Computed values

hybrid DFT (HSE06) predicts that Ra3CdGe2O8 in P-3m1 has a calculated energy gap of 4.4 eV. GW (G0W0 from r²SCAN) predicts that WO2F2 in Cmcm has a calculated energy gap of 5.0 eV.